PBE0-D3(BJ) on r2SCAN+rVV10 geometries predicts that the reaction As-Se + H2O → As-OH + H-Se of one molecule with one As-Se bond in glassy As₂Se₃ (attack at the As of one AsSe3 unit, 2.43 Å bond taken as typical, leaving Se shared by 2 As with a bridging angle of 98°) (remark: barely checked against measurements; a learned potential made the glass; probably about 0.2 eV too low, to judge by coupled cluster on molecules) has a TS energy (relative to the isolated molecule and bare glass) of 1.35 eV and a barrier height from the molecule's lowest-energy configuration adjacent to the bond of 1.60 eV. PBEsol gives S substituting for Ru at the RuAl(110)/Si-terminated 3C-SiC(111) coincidence interface (one solute atom per 1.64 nm², with SiC strained 0.8% and -1.3% to fit a 13:20 surface-cell match at 16.1° rotation) (remark: not checked against measurements; an idealized interface, with no sites tried inside the SiC) an E_seg at the most stable segregation site, relative to a substitutional site in bulk RuAl (negative if bound) of -1.21 eV. TASK on r2SCAN geometries predicts that ZnO (P63mc) with F on 2.08% of the O sites (8.8×10²⁰ cm⁻³) (periodic array of neutral dopants, at the undoped r2SCAN lattice, no spin-orbit coupling) (remark: the same calculation in HSE06 missed its lab check) has a rigid-band optical mass m*_opt along c of the undoped crystal at matched electron density of 0.420 m₀ and an optical effective mass for E ⊥ c (pure host, rigid bands, equal electron count) of 0.439 m₀. r2SCAN with semicore states predicts that an O atom (bonded to 1 In and 3 Zn at 1.90 to 2.18 Å) in amorphous indium zinc oxide with an atomic In:Zn ratio of 1:1 (no defects, quench #2) (remark: such values missed their lab check; a learned potential made the glass) has a ¹⁷O QCC (C_Q) of 1.34 MHz. DD-PBE0 gives the N-for-O substitution in amorphous In-Ga oxide with 3 In to every 1 Ga (O site, originally CN = 4 with r(O–Ga) = 1.84, 1.98 Å and r(O–In) = 2.24, 2.43 Å, E_C − E_F = 0, w.r.t. ½N₂ and ½O₂) (remark: a learned potential made the glass; not checked against measurements, and a related check on crystals missed; one site in one model) an E_form, charge state +1 of 4.99 eV and an E_form, charge state -1 of 3.80 eV. B3LYP-D4/C-PCM with 12 explicit outer waters predicts that the [Au(C₂O₄)(OH)(H₂O)] species in an aqueous medium (square planar, singlet, ligand bound by 2 carboxyl O; ligand, in any protonation state: oxalate) has a mean gold–carboxyl oxygen bond length of 2.015 angstrom, an average Au–OH bond length of 1.968 angstrom, an average Au–OH₂ bond length of 2.015 angstrom, a n_HB donated to outer-shell waters of 3 and a hydrogen-bond number N_HB (donor: outer waters, acceptor: solute) of 3. LAK on r2SCAN geometries gives a 3C-SiC crystal (F-43m) with 3.0×10²¹ tin atoms per cubic centimeter incorporated on 6.25% of its silicon sites (periodic neutral impurities, r2SCAN lattice of the undoped host, spin-orbit coupling neglected) (remark: the same calculation in HSE06 missed its lab check) a computed doping-induced band gap change between the host-like band edges of -0.035 eV. optB88-vdW//rev-vdW-DF2 predicts that the elementary step MoO₂(CH₃)Cl* + H* → MoO₂Cl* + CH₄* on Mo(111) (remark: the same calculation in rev-vdW-DF2 missed its lab check) has a reaction barrier referenced to the separately adsorbed reactants of 0.87 eV. r²SCAN gives an O atom (bonded to 2 In and 2 Zn; 3.94 Å from the defect) at interstitial H (charge +1; as a hydroxyl; nearest metals Zn at 2.6 Å, Zn at 2.6 Å, In at 2.6 Å, Zn at 2.8 Å and Zn at 2.8 Å) in amorphous In-Ga-Zn oxide (In:Ga:Zn = 5:1:6) (remark: not checked against measurements; a learned potential made the glass; includes a lasting rearrangement of the glass; without the cell's charged background, about 0.2 eV higher per unit of positive charge; with the core hole its sign may differ) an initial-state O 1s core-level shift (CLS) from the mean O binding energy in the defect-free film of 0.18 eV and an O 1s BE shift (initial state only, same atom, defective minus pristine) of -0.03 eV. RPBE on rescaled r2SCAN geometries predicts that a free-standing wire, 0.46 nm across and running along [100], of MoSi₂ in I4/mmm, No. 139 (4 atoms per unit cell, composition Mo₂Si₂, T = 300 K, transport along the wire axis) (remark: not checked against measurements; functionals differ widely on its moments) has a ballistic Landauer conductance of 3.00 G₀, a ballistic conductance normalised to cross-sectional area of 1.37 ×10¹⁵ S/m², a ratio of ballistic conductance per cross-sectional area to that of the bulk of 12.3 and a σ/σ_bulk (same constant τ) of 14.4. ωB97M-V/SMD//B3LYP-D4 gives the aqueous reaction H2O + Si(SiH3)4 → Si(OH)(SiH3)3 + SiH4 (undissociated molecules at 1 mol/L in pure water, no explicit solvent) (remark: checked against only a few measurements) a reaction free energy at 25 °C of -47.2 kJ mol⁻¹ and an electronic reaction energy ΔE of -28.8 kJ mol⁻¹. r²SCAN gives Al-site Ta at the [11̄0] symmetric tilt Σ3 (112) grain boundary in CsCl-type NiAl (0.80 nm² per solute atom) (remark: not checked against measurements) an E_seg at the most stable segregation site, relative to a substitutional site in bulk NiAl (negative if bound) of -0.07 eV.